DFT results

At the TASK level, N3Cl in No. 36 shows an electron effective mass of 2.37 m_e. At the r2SCAN level, rhodochrosite (MnCO3) in R-3c (-1% uniaxial strain along [0001]) shows an electron effective mass of 1.34 m_e. At the TASK level, PbHfSiO5 in C2/c (remark: doubtful) shows an electron effective mass of 1.49 m_e. According to rev-vdW-DF2, Hf4SnS7Se3 in No. 156 has an electron effective mass of 0.47 m_e. At the HSE06+D3(BJ) level, C2N2O2Se in No. 62 (at 1 GPa) shows an electron effective mass of 2.02 m_e. According to r²SCAN+rVV10, RbPb2F5 in No. 139 has an electron effective mass of 0.47 m_e. At the PBEsol level, MgAt2 in I-42d shows an electron effective mass of 0.19 m_e. According to LDA, Al4Se3S in No. 156 has an electron effective mass of 0.64 m_e. According to MS-PBEl, Lu2Cu2SrPbS6 in No. 38 (remark: doubtful) has an electron effective mass of 0.68 m_e. At the AM05 level, SrMg2Sb2O8 in No. 147 (lattice fixed to that of SrMg2P2O8) shows an electron effective mass of 0.47 m_e. According to SG4, SrBi2TiO6 in No. 146 (at 12 GPa) (remark: doubtful) has an electron effective mass of 0.83 m_e. According to HSE06, InS in No. 58 (-3% [100] uniaxial strain) has an electron effective mass of 0.39 m_e. In the lab, unstrained InS (orthorhombic, Pnnm) shows an electron mass of 0.4 m_e. According to rVV10, Sn2H2Cl4 in No. 14 has an electron effective mass of 1.38 m_e. At the PBEsol level, Al2TeO6 in No. 162 (-1.5% (11-20) biaxial strain) shows an electron effective mass of 0.33 m_e. At the PBEsol level, Sc3SbIn2F14 in No. 44 (at 15 GPa) shows an electron effective mass of 2.69 m_e. At the HSE06 level, zinc-blende GaN in No. 216 (-1.6% [110] uniaxial strain) shows an electron effective mass of 0.20 m_e. When unstrained GaN (zincblende, F-43m) is measured, the electron mass is 0.15 m_e. According to AM05, In2Al3As3Sb2 in No. 44 (+1.5% (001) biaxial strain) has an electron effective mass of 0.05 m_e. According to SCAN+rVV10, MgHg2S3 in No. 8 (Cm atomic arrangement) has an electron effective mass of 0.10 m_e. According to r2SCAN, Cs2BaGe2Te4 in No. 12 has an electron effective mass of 0.27 m_e. At the PBEsol level, HfZrSi4C6 in Cm (+2% biaxial strain in the (001) plane) shows an electron effective mass of 0.33 m_e. At the SOGGA11 level, LiSrHfNbO6 in No. 216 shows an electron effective mass of 0.53 m_e. According to LAK, K2GeBr6 in I4/m has an electron effective mass of 0.48 m_e. At the HISS level, C16H16N2Se4 in No. 2 shows an electron effective mass of 1.85 m_e. At the TASK level, Mg3HgZnSe5 in R3m shows an electron effective mass of 0.21 m_e. At the vdW-DF-cx level, Na2PdCl6 in No. 148 shows an electron effective mass of 1.49 m_e. According to HSE06+D3, Zr2SnS6 in P-3m1 (-1.2% biaxial strain in the (0001) plane) has an electron effective mass of 0.56 m_e. At the mBJ level, MgGa2SnN4 in No. 25 shows an electron effective mass of 0.22 m_e. According to vdW-DF-cx, AgCa2AlTe4 in No. 121 has an electron effective mass of 0.20 m_e. At the HSE06 level, Mo2O2ICl7 in No. 1 (at 2 GPa) shows an electron effective mass of 1.36 m_e. According to LDA, calcite-type InBO3 (+1% [1-100] uniaxial strain) has an electron effective mass of 0.46 m_e. According to r2SCAN, Ga3B3As4P2 in No. 156 has an electron effective mass of 0.25 m_e. According to r2SCAN, Ba2SrCl6 in No. 189 has an electron effective mass of 0.59 m_e.